Compound & Space group & Case & Functional & Volume [Å³/atom] \\
\hline
V2S5 & I4/mmm, No. 139 & 1.5 GPa & DFT (PBE) & 28.4 \\